compound, symmetry, system, functional, remark, result
L11 PtAg, R-3m, "(01-12) surface, ending in PtAg over PtAg", r2SCAN, -, WF 4.93 eV
Ba₃MnVO₈, No. 166, statistically disordered mixed crystal, r²SCAN+U, -, formation energy from the elements -2.77 eV atom⁻¹
NaGaH₄ (0 1 0), No. 63, "outermost layer 2 H, subsurface NaGa, from the bulk band edges", HSE06, -, E_vac − E_CBM 1.43 eV
BaHf(BO₃)₂, No. 167, O vacancy, r²SCAN with HSE06 band edges, further charges may be stable, unpaired-electron count n_unp at a net charge of +2 0.00; unpaired-electron count n_unp at a net charge of 0 0.00; unpaired-electron count n_unp at a net charge of -1 1; unpaired-electron count n_unp at a net charge of -2 0.00
Dy₁.₅In₀.₅O₃, No. 206, statistically disordered mixed crystal, HSE06, 4f levels left out, calculated band gap 4.45 eV
EuIF, No. 129, -, r²SCAN+rVV10, -, energy of exfoliation 16.2 meV Å⁻²; energy cost per atom of exfoliating a layer 48 meV per atom; monolayer E_vac − E_VBM 3.81 eV
SrZnCr(PO4)2, P-1, "(-111) surface, ending in Zn (out of ZnO) over O (out of ZnO) and O, from the bulk band edges", r²SCAN+U, -, E_vac − E_VBM 4.50 eV
SrSn(PO₄)₂, No. 15, H interstitial defect, DD-RSH-CAM, -, transition level (+/−) above Ev 6.02 eV; transition level (+/−) below Ec 2.37 eV
AgInW₂O₈, No. 13, Nb atom occupying a W lattice site, r²SCAN with HSE06 band edges, further charges may be stable, FWHM at 300 K of the luminescence from electron capture by a centre of charge 0 0.48 eV
Sr₂B₅O₉(OH)·H₂O, No. 1, "native H interstitial, growth conditions most conducive to defect formation", r²SCAN with HSE06 band edges, -, charge-state +1 formation energy (EF at the VB maximum) -2.20 eV; charge-state -1 formation energy (EF at the VB maximum) 5.82 eV
LaAuOSe, Cmme, "(111) surface, ending in half a plane of Au over La, from the bulk band edges", r2SCAN, -, E_vac − E_CBM 2.24 eV
LaZn₄ (1 1 0), No. 63, "outermost layer Zn, subsurface 2 Zn", r2SCAN, -, WF 3.71 eV
CuAu-ordered InAlAs2, P-4m2, "As vacancy, in the growth that favours it most", r²SCAN+rVV10 with HSE06 band edges, further charges may be stable, charge-state -3 formation energy (EF at the VB maximum) 7.19 eV
RbCd(CO3)F, P-6m2, "(10-10) surface, ending in CdF over O and, on the other side, ending in Rb over 2 O", r2SCAN, -, offset of occupied surface levels above the VB edge 0.13 eV; mean surface stress (fxx + fyy)/2 (tension positive) 0.7 N/m
barite (BaSO₄), -, "(2 1 0)-oriented surface, outermost layer O, subsurface O and BaSO₂, from the bulk band edges", r2SCAN, -, E_vac − E_CBM 0.70 eV
NdBi₂O₄I, No. 123, Co atom occupying a Nd lattice site, HSE06, 4f levels left out, acceptor level (0/−) above Ev 0.33 eV; acceptor level (0/−) below Ec 1.72 eV
SnTaO₃, No. 5, H interstitial defect, HSE06, -, donor level (+/0) above Ev 0.06 eV; donor level (+/0) below Ec 0.00 eV
SrCu2O3, Cmmm, "(111) surface, ending in O over Cu, from the bulk band edges", HSE06, -, E_vac − E_CBM 2.24 eV
orthorhombic perovskite YScO₃, -, "N atom occupying an O lattice site, 8d: 0.19, 0.57, 0.69", HSE06, further charges may be stable, acceptor level (0/−) above Ev 2.10 eV; acceptor level (0/−) below Ec 4.23 eV
Si2N2O, Cmc21, B on Si's site next to O on N's site, HSE06, shallow levels aren't counted, max. stable charge state 1 e; lowest charge at which the defect is stable -2 e
HP2-SiS₂, No. 14, "B atom occupying a Si lattice site, Wyck. 4e, frac. coords [0.06, 0.14, 0.34]", r²SCAN with HSE06 band edges, further charges may be stable, FWHM at 300 K of the luminescence from electron capture by a centre of charge 0 0.43 eV
Cu₂MgSnSe₄ (1 1 0), No. 82, "outermost layer Se, subsurface CuMg, from the bulk band edges", r2SCAN, -, E_vac − E_CBM 5.20 eV
Y₃Pd₄ (11-20), No. 148, "outermost layer a half-occupied layer of Pd, subsurface Y", r2SCAN, -, WF 3.55 eV
C9H5CrNO4, P21/c, "S on O's site, site 4e at 0.45 0.62 0.05, in equilibrium with the phases into which the crystal would decompose", r²SCAN+rVV10 with HSE06 band edges, "further charges may be stable; Its formation energy is below zero at every Fermi level, so either the crystal takes up this defect in bulk, or a competing phase that would limit it isn't listed", charge-state 0 formation energy (EF at the VB maximum) -0.33 eV
Ag₆SiO₄(SeO₄), No. 141, "neutral O vacancy, Wyckoff site 16h, x = 0, y = 0.06, z = 0.43, oxygen-rich growth", r2SCAN, -, defect formation enthalpy ΔHf 0.76 eV
CaSnTeO₆ (10-12), No. 163, "outermost layer 2 O, subsurface O, from the bulk band edges", r2SCAN, -, E_vac − E_CBM 4.46 eV
Bi₂OS₂ (1 0 0), No. 12, "outermost layer S, subsurface Bi", r²SCAN+rVV10, -, vertical relaxation of surface sulfur (negative towards the centre of the slab) -0.03 Å
Föppl-structure Li₂O₂ (0001), -, "outermost layer a half-occupied layer of Li, subsurface O", r2SCAN, -, vertical relaxation of surface lithium (negative towards the centre of the slab) -0.48 Å
Ba₃Mo₂O₇ (0 0 1), No. 139, "outermost layer O, subsurface Ba", r²SCAN+U, -, "Mo magnetic moment (topmost sites, within atomic spheres) 1.04 μ_B"
vysotskite (PdS), No. 84, "Nd atom occupying a Pd lattice site, Wyckoff position 4j (0.47, 0.26, 0), chemical potential limit giving the lowest defect formation energy", r²SCAN with HSE06 band edges, -, formation energy ΔEf with the Fermi level at the center of the bandgap 0.83 eV
Li₂SnS₃ (1 0 1), No. 15, "outermost layer Li₂SnS₃, subsurface Li₂SnS₃", r2SCAN, -, vertical relaxation of surface tin (negative towards the centre of the slab) -0.20 Å
CaNiAl₆ (1 0 2), No. 123, "outermost layer Al, subsurface 2 Al", r2SCAN, -, WF 4.28 eV